Within r2SCAN+U, triclinic ZnCrP2O7 (space group P-1) is found to have a net magnetic moment μ of 0.4 μB per atom.
Within r2SCAN and HSE06, Eu2H3Br (space group P-3m1) is found to have an ε_∞ of 5.02, an ε_ion of 7.99, a refractive index (RI) of 2.24, a birefringence Δn of 0.169, a below-gap reflectance of 0.147 and an electronic polarizability of 13.8 Å³ per formula unit.